According to DFT-r2SCAN, Ca$_{2}$Ga$_{4}$Se$_{3}$S$_{5}$ in Pm, #6 has an average distance between S and its 2 nearest neighbours of 2.299 Å and an average distance between Se and its 2 nearest neighbours of 2.410 Å. According to DFT-PBEsol, Li$_{7}$TaO$_{6}$ in R3, #146 has a V/N of 9.2 Å³ per atom. At the OFR2 level, YMgAl in P-62m shows a V/N of 22.9 Å³ per atom. At the DFT-r2SCAN level, TaNbCo$_{4}$Al$_{6}$ in I4/mmm, #139 ((100) in-plane biaxial strain of +0.5%) shows a theoretical bandgap energy of 0.00 eV. At the LAK level, RbNa2Sc3Te6 in Cm (remark: doubtful: it includes the strain energy of another functional's geometry) shows a formation energy per atom of -1.26 eV per atom. According to DFT-r2SCAN, HfWN in P31m has a phonon-limited in-plane resistivity ρ$_{ab}$ at room temperature of 55.78 μΩ·cm, a c-axis electron-phonon resistivity at room temperature of 25.58 μΩ·cm, an electron-phonon coupling parameter of 0.406 and a 300 K electron mean free path of 5.153 nm. According to SCAN, PtCoO2 in R-3m (-1.2% biaxial strain in the (0001) plane) has a strain energy of 4.694 meV per atom and a direction-averaged in-plane stress σ$_{ip}$ (positive for tension) of -6.110 GPa. At the DFT-PBEsol level, MgAl$_{2}$Se$_{4}$ in I$\bar{4}$, #82 shows a formation energy per atom of -0.95 eV per atom. According to SCAN+rVV10, Cr$_{2}$MoRu in R$\bar{3}$m, #166 has a DOS within ~0.4 eV of E$_{F}$ of 1.335 states/eV per atom. According to optB88-vdW, KAuTe in F$\bar{4}$3m, #216 (remark: doubtful: the cell is unstable against strain in DFT) has an elastic constant C$_{11}$ of 54.60 GPa, an elastic constant C$_{12}$ of 20.30 GPa and an elastic constant C$_{44}$ of -766.6 GPa. According to PET-OMat-S (machine-learned potential), Sn8S3SeTe4 in R-3m has a bulk modulus K of 46 GPa. At the MS-B86bl level, CV2 in P-3m1 (-1.2% uniaxial strain along [11-20]) (remark: doubtful) shows a ⟨v$_{F}$⟩ of 2.242 10⁵ m/s. According to PET-MAD-S 1.6 (machine-learned potential), Sc$_{3}$CuZn$_{3}$Si$_{2}$ in P$\bar{6}$2m, #189 has a formation energy per atom of -0.63 eV per atom. According to DFT (LDA), TaVPt2Al2 in P-4m2 (remark: without LO-TO splitting) has a highest Γ-point phonon frequency of 346 cm⁻¹. At the DFT-PBEsol level, Zr$_{2}$Nb$_{2}$CB$_{3}$ in Cmmm, #65 shows a Debye temperature (elastic) of 646.5 K. According to HSE12, Pd$_{3}$Zn in Pm$\bar{3}$m, #221 ((001) in-plane biaxial strain of -1.5%) (remark: without LO-TO splitting) has a highest Γ-point phonon frequency of 219 cm⁻¹. At the r2SCAN+SOC level, Rh$_{3}$AuZn$_{2}$ in P4/mmm, #123 shows a DOS within ~0.4 eV of E$_{F}$ of 1.008 states/eV per atom. According to DFT-r2SCAN, In$_{3}$Ga$_{3}$Sb$_{2}$P$_{4}$ in Cm, #8 ((001) plane strained biaxially by +1.6%, remaining dimensions unchanged) has a lowest optical-branch frequency at the BZ center (negative for an imaginary mode) of 38.66 cm⁻¹. At the r2SCAN+rVV10 level, NaNSe$_{3}$ in R$\bar{3}$c, #167 shows a DOS within ~0.2 eV of E$_{F}$ of 0.706 states/eV per atom. At the GFN1-xTB (tight binding) level, Si3C in Imm2 shows a V/N of 16.2 Å³ per atom. At the B1WC level, MgAg$_{2}$GeSe$_{4}$ in I$\bar{4}$, #82 (uniaxial strain ε = +0.8% along [100]) shows a theoretical bandgap energy of 1.51 eV. At the DFT-PBEsol level, Ti$_{3}$W$_{3}$Ge$_{2}$Si in P$\bar{6}$2m, #189 shows a lowest optical-branch frequency at the BZ center (negative for an imaginary mode) of 104.1 cm⁻¹. At the DFT-r2SCAN level, Na4HCl2Br in P2/m shows a theoretical bandgap energy of 4.48 eV. According to r2SCAN+D3(BJ), CaCdAl$_{8}$O$_{14}$ in C2, #5 (+1.5% [010] uniaxial strain, lateral dimensions fixed) has an average high-frequency dielectric constant of 2.779 and a directionally averaged long-wavelength refractive index of 1.667.